First-principles data

monoclinic AlSc$_{2}$N$_{3}$ (P2$_{1}$/m), neutral antisite Sc on the Al sublattice, 24-atom simulation cell, with respect to the elemental phases by MACE-MPA-0 (machine-learned potential) -> defect formation energy -1.82 eV
monoclinic Nb$_{3}$AsP$_{2}$ (C2) by PBE -> formation energy -0.91 eV atom⁻¹
Si (Ia-3), (001) surface, 13.3 Å film, hydrogen-capped by PBE+rVV10L -> EA 4.15 eV
Pt2SSe3 (Pm), sheet, 1 layer by r²SCAN+D3(BJ) (remark: doubtful) -> EA 4.27 eV
Al$_{2}$SeS, ultrathin sheet by PBEsol -> unit-cell parameter a 3.629 Å, b lattice parameter 6.277 Å, z$_{max}$ − z$_{min}$ of the atomic positions 5.022 Å
tetragonal CdMgGe$_{2}$P$_{4}$ (I$\bar{4}$) by PBEsol -> density 3.825 g/cm^3, mean nearest-neighbor separation 2.383 Å, unit-cell parameter a 5.736 Å, cell parameter along the c axis 10.71 Å, mean bond length at the Mg site for 4-fold coordination 2.523 Å, mean bond length at the Cd site for 4-fold coordination 2.550 Å
tungsten silicide, thin film exposing the (001) face, ca. 12 Å thick, outermost silicon exchanged for germanium by PBE -> work function φ 4.48 eV
tetragonal SnCSi$_{14}$ (P$\bar{4}$2m) by HSEsol -> calculated maximum gap around the Fermi energy 0.640 eV, calculated gap between the highest occupied and lowest unoccupied levels 0.640 eV
triclinic Sn$_{2}$Hf$_{2}$TeS$_{3}$Se$_{4}$ (P1) by r2SCAN -> formation energy -0.77 eV atom⁻¹
HfTaC2 (R-3m), (10-10) surface, 3.7 Å film by PBEsol -> N(E) within ~0.2 eV of E$_{F}$ 0.338 states/eV per atom
Zr$_{2}$Hf$_{2}$S$_{4}$Te$_{3}$Se, ultrathin sheet by PET-MAD-S 1.6 (machine-learned potential) -> mixing enthalpy ΔH$_{mix}$ with respect to HfZrS$_{2}$Se$_{2}$ and HfZrS$_{2}$Te$_{2}$ in the same 2D structure -1.233 meV per atom
ZrSnS2Se2 (Pm), sheet, 1 layer by PBE+D3(BJ) (remark: doubtful) -> work function φ 5.87 eV